Calculated properties

| Compound | Symmetry | Case | Method | Remark | Result |
|---|---|---|---|---|---|
| SrNi2Si2 | I4/mmm | (101) surface, 7.5 Å film | HISS | - | calculated band gap 0.00 eV |
| Cs2Rb2Na8AsP3 | Fmm2 | - | PBEsol | - | formation energy -0.30 eV per atom |
| Y3Si | Pnma | (010) surface, 13.6 Å film | HSE12s | doubtful: it includes the strain energy of another functional's geometry | surface energy 1.14 J/m² |
| Mg2Pd3Zn (101) | P4/mmm | 11.4 Å thick film | LDA | - | work function 3.68 eV |